Computed values

crystal  space group  case  theory  hydrolysis energy (forming HF) [eV per H₂O]
RbAgF5  P21  anion: F  r²SCAN+rVV10  -2.88
Cs2 F6 Pb1  P3̄m1, no. 164  -  r²SCAN+rVV10  -0.32